ωB97M-V//ωB97X-D3(BJ) gives gaseous InMe2Cl (name: chlorodimethylindium) a contribution of carbon 2p atomic orbitals to the molecular orbital that loses an electron on vertical ionization of 59 %, a contribution of chlorine 3p atomic orbitals to the molecular orbital that loses an electron on vertical ionization of 27 %, a contribution of indium 5p atomic orbitals to the molecular orbital that loses an electron on vertical ionization of 4 % and a hole-orbital RMS radius (vertical ionisation) of 2.3 Å.
r²SCAN ΔSCF gives an O atom (neighbours Ga at 1.82 Å (which has 4 O), Zn at 1.99 Å (5 O), In at 2.09 Å (5 O); 2.48 Å from the defect) at an O vacancy holding one H (charge +1; as H on metal; the missing O was bonded to 1 In and 2 Ga; nearest metals Ga at 1.7 Å, In at 2.2 Å, Ga at 2.5 Å, Zn at 3.0 Å and Ga at 3.5 Å) in InGaZnO4 in a low-density amorphous state at 5.53 g/cm³ (remark: not checked against measurements; a learned potential made the glass; without the cell's charged background, about 0.2 eV higher per unit of positive charge) an O 1s core-level shift (CLS) from the mean O binding energy in the pristine film of 0.27 eV.
DFT (r2SCAN) predicts that the vacancy–vacancy complex (VO–VO) in alpha-quartz silicon dioxide in P3221 (defect charge of 0) (remark: the vacancy's electrons may be shared out unevenly) has a Bader effective charge of an individual O atom at a distance of 1.4 Å from the defect center of -1.62 e, a Bader effective charge of an individual Si atom at a distance of 1.9 Å from the defect center of 2.44 e, a Bader effective charge of an individual Si atom at a distance of 2.0 Å from the defect center of 2.46 e, a Bader effective charge of an individual Si atom at a distance of 2.1 Å from the defect center of 2.45 e, a Bader effective charge of an individual O atom at a distance of 2.3 Å from the defect center of -1.63 e and a Bader effective charge of an individual O atom at a distance of 2.4 Å from the defect center of -1.61 e.
r²SCAN+rVV10 predicts that a C atom (bonded to 3 H and C; one of 4 alike) of gaseous tetraethoxysilane (Si(OEt)4) (gas phase, single molecule) has an interatomic distance between bonded C and H atoms of 1.09 Å and a C–C bond length of 1.51 Å.
DFT (r2SCAN) gives an O atom (bonded to 1 In and 3 Zn; 2.95 Å from the defect) at an O vacancy (charge +2; the missing O was bonded to 2 In and 2 Zn; nearest metals Zn at 2.4 Å, In at 2.4 Å, In at 2.4 Å, Zn at 2.9 Å and Zn at 3.4 Å) in amorphous In-Ga-Zn-O (In:Ga:Zn = 1:1:4) (remark: such values missed their lab check; a learned potential made the glass) a ¹⁷O NMR quadrupolar coupling parameter C_Q of 2.28 MHz and a η (EFG) of 0.66.
r²SCAN+rVV10 gives the etch step *RuO3 + *F → RuO3F(g) (the Ru is an adatom, and takes F from the terrace) on Ru(0001) + 4.0 F nm⁻² (terrace) (simulation cell with a 1.01 nm² cross-section parallel to the surface) (remark: other bonds change too) a zero-point energy correction to the barrier height of -0.02 eV.
optB88-vdW//rev-vdW-DF2 predicts that BBB adsorbed on δ-Ni2Si(100) (b < a < c setting) with Ni termination (remark: the same calculation in rev-vdW-DF2 missed its lab check) has an energy of formation from BH3(g) and H2(g) of -1.58 eV.
rev-vdW-DF2 gives the decomposition of chemisorbed or physisorbed CH3N(C)CH2CH to surface-bound CH3N(C)CH2C and H on Al/Co-terminated CoAl(110) (remark: the program warned about an electronic state) a transition-state C–H bond length for the bond being broken of 1.54 Å, a ν‡ (magnitude of the imaginary frequency, fixed slab) of 648 cm-1, a Q_ads^TS (Bader, net) of -1.33 e and a ZPVE correction to the forward barrier height of -0.09 eV.